Within r²SCAN, Ga2SnBi2 in I4/mmm, tetragonal is found to have a frequency of the lowest Γ-point optical mode (negative values denote imaginary frequencies) of 39.92 cm^-1.
SrGeF6 (strontium hexafluorogermanate) in R-3m, rhombohedral was studied in PET-MAD-S 1.6 (machine-learned potential), where its frequency of the lowest Γ-point optical mode (negative values denote imaginary frequencies) equals -63.24 cm^-1.
In2GaAs2Sb in I-4m2, tetragonal was studied in MACE-MPA-0 (machine-learned potential), where its frequency of the lowest Γ-point optical mode (negative values denote imaginary frequencies) equals 48.59 cm^-1.
Ca2CdSbBi in Cmc21 was studied in GGA-PBEsol, where its frequency of the lowest Γ-point optical mode (negative values denote imaginary frequencies) equals 38.48 cm^-1.
Within GGA-PBEsol, AgSnCrSe3 in Cmcm, orthorhombic is found to have a frequency of the lowest Γ-point optical mode (negative values denote imaginary frequencies) of 35.06 cm^-1.
Within GGA-PBEsol, Ag2CuSnSe4 in I-42m, tetragonal is found to have a frequency of the lowest Γ-point optical mode (negative values denote imaginary frequencies) of 47.95 cm^-1.
Within PET-OMAD-S (machine-learned potential), Hg3Zn2SeTe4 in Imm2 is found to have a frequency of the lowest Γ-point optical mode (negative values denote imaginary frequencies) of 17.48 cm^-1.
ordered Cd0.2Hg0.8Te in I-4m2, tetragonal was studied in Stillinger-Weber (force field), where its frequency of the lowest Γ-point optical mode (negative values denote imaginary frequencies) equals 30.51 cm^-1.
Within PET-OMAD-S (machine-learned potential), V3W2Mo3 in Immm, orthorhombic is found to have a frequency of the lowest Γ-point optical mode (negative values denote imaginary frequencies) of 101.8 cm^-1.
CaCu2Al2 in P4/nmm, tetragonal was studied in GGA-PBEsol, where its frequency of the lowest Γ-point optical mode (negative values denote imaginary frequencies) equals 41.37 cm^-1.
Within GGA-PBEsol, Rh3Sn4 in C2/m, monoclinic is found to have a frequency of the lowest Γ-point optical mode (negative values denote imaginary frequencies) of 69.11 cm^-1.
Within rVV10, WMo2S4Te2 in Cm, monoclinic is found to have a frequency of the lowest Γ-point optical mode (negative values denote imaginary frequencies) of 84.41 cm^-1.
LaPdGaAl in R3m, rhombohedral was studied in GGA-PBEsol, where its frequency of the lowest Γ-point optical mode (negative values denote imaginary frequencies) equals 91.99 cm^-1.
Within r²SCAN, Ga3Bi in P63/mmc, hexagonal (remark: doubtful: it relaxed to a cell whose proportions differ from the given one's by over 8%) is found to have a frequency of the lowest Γ-point optical mode (negative values denote imaginary frequencies) of -38.68 cm^-1.
Within PET-OMAD-S (machine-learned potential), SrMgHfPt2 in I-4m2, tetragonal is found to have a frequency of the lowest Γ-point optical mode (negative values denote imaginary frequencies) of 92.15 cm^-1.
Within r²SCAN, Ti2HgBr4 in C2/m, monoclinic is found to have a frequency of the lowest Γ-point optical mode (negative values denote imaginary frequencies) of 10.02 cm^-1.